DFT results

| Compound | Case | Functional | Remark | k_stretch(Au–N) for the nearest N [eV/Å²] | Bond-stretching force constant between gold and each of its 2nd to 4th closest nitrogen atoms [eV/Å²] |
|---|---|---|---|---|---|
| wurtzite aluminium nitride | gold incorporated on the aluminum sublattice, charge state -2 | PBEsol | from a small supercell, whose images affect the defect strongly; rough, as an atom is too loosely held to be harmonic | 4.9 | 4.3 |